First-principles data

orthorhombic MgCa<sub>2</sub>O<sub>3</sub> (#71) (at 3 GPa) was studied in mBEEF, where its calculated band gap equals 4.98 eV. Within DFT-PBEsol, hexagonal AlYCO (#186) is found to have a lowest optical phonon at the zone centre (negative if imaginary) of 101.5 cm⁻¹, a mean electronic relative permittivity of 7.553, a mean lattice thermal conductivity at 300 K of 20.86 W/(m K), a lattice thermal conductivity across the c axis at 300 K of 21.18 W/(m K), a mean lattice thermal conductivity at 300 K with a single isotope of each element of 20.87 W/(m K) and a long-wavelength refractive index (mean over directions) of 2.748. Within DFT (r2SCAN), rhombohedral AuBa<sub>2</sub>As (#166) is found to have a density of 5.983 g/cm³, a mean distance to the nearest neighbour of 3.313 Å, a lattice constant a of 4.814 Å, a lattice constant c of 22.67 Å and a shortest distance from Au to another atom of 3.466 Å. In2TeSe (P4mm) was studied in DFT-PBEsol, where its formation energy equals -0.34 eV per atom. cubic MgCa (#221) was studied in hybrid DFT (HSE06), where its calculated band gap equals 0.00 eV. orthorhombic Cs₃TaS₂Se₂ (Fmm2, #42) was studied in DFT-PBEsol (remark: doubtful), where its hole mass (harmonic mean over directions) equals 2.215 m_e. Within DFT (r2SCAN), monoclinic ZrRb<sub>2</sub>Cl<sub>2</sub>Br<sub>4</sub> (#12) (+2% uniaxial strain along [010]) is found to have a volume of 33.1 Å³ per atom. tetragonal InRhHf<sub>4</sub> (#123) was studied in hybrid DFT (HSE06), where its density of states within about 0.2 eV of the Fermi level equals 0.493 states/eV per atom. rhombohedral Sc<sub>2</sub>TeS (#160) (+2% biaxial strain in the (11-20) plane) was studied in PET-OMat-S (machine-learned potential), where its volume equals 21.8 Å³ per atom. Within r2SCAN-L, tetragonal IrMo<sub>2</sub>Si<sub>3</sub> (#123) is found to have a formation energy of -0.12 eV per atom. Within DFT (LDA), Ni3Sb (P63/mmc) is found to have a formation energy of -0.11 eV per atom. Measurements on Ni3Sb (δ, Pmmn) find a formation enthalpy of -75.3 kJ/mol. KYS2 (R-3m) (-1% biaxial strain in the (11-20) plane) was studied in DFT-PBEsol, where its calculated smallest direct gap equals 2.832 eV. tetragonal In<sub>4</sub>NP<sub>2</sub>As (#115) was studied in PET-OMat-S (machine-learned potential), where its shear modulus (Hill average) equals 32.17 GPa, its Young's modulus (Hill average) equals 82.72 GPa, its elastic constant C11 equals 117.7 GPa, its elastic constant C12 equals 29.93 GPa, its elastic constant C13 equals 49.52 GPa and its elastic constant C33 equals 86.69 GPa. monoclinic CsH<sub>2</sub>As (#5) was studied in r2SCAN+D4 (remark: without LO-TO splitting), where its highest zone-center phonon frequency equals 2048 cm⁻¹. Within TASK, rhombohedral ZnMgC<sub>2</sub>N<sub>4</sub> (#166) (1 + 1 superlattice) is found to have a mean electron effective mass of 0.91 electron masses. Within r2SCAN+rVV10, monoclinic ReMn<sub>2</sub>CrTa<sub>2</sub> (#12) (remark: doubtful) is found to have a net magnetic moment of 0.68 μB per atom. Within EV93, monoclinic RuSbAs (#14) is found to have a density of states within about 0.4 eV of the Fermi level of 0.678 states/eV per atom. Within r2SCAN+SOC, rhombohedral Mo<sub>2</sub>TiSi<sub>2</sub>C<sub>5</sub> (#160) is found to have a volume of 11.8 Å³ per atom. Within r2SCAN+SOC, tetragonal Ni<sub>2</sub>NbSi<sub>2</sub> (#139) is found to have a density of states within about 0.2 eV of the Fermi level of 0.531 states/eV per atom. CdMn2SnO6 (R3) (on the lattice of ZnMn2SnO6) was studied in DFT (r2SCAN), where its lowest optical phonon at the zone centre (negative if imaginary) equals 127.7 cm⁻¹. monoclinic BiSn<sub>2</sub>Be<sub>2</sub>Sb<sub>3</sub> (#5) was studied in MACE-MPA-0 (machine-learned potential), where its lowest optical phonon at the zone centre (negative if imaginary) equals 53.04 cm⁻¹. orthorhombic Cd<sub>2</sub>Co<sub>3</sub>B<sub>2</sub> (#65) was studied in PET-OMat-S (machine-learned potential), where its bulk modulus equals 128 GPa. Within PBEsol+DMFT, trigonal TaVTiS<sub>6</sub> (#156) is found to have a calculated band gap of 0.00 eV. orthorhombic Pd<sub>2</sub>Mn (#71) was studied in hybrid DFT (HSE06) (remark: not the ground state), where its bulk modulus equals 133 GPa.